Calculated properties

According to r2SCAN, Mg-doped Σ5 (001) twist grain boundary in fcc Ir (1 solute atom per 0.74 nm²) (remark: not checked against measurements) has an E_seg^FS (substitutional site in bulk Ir → as-cleaved surface site, negative = bound) of -0.91 eV.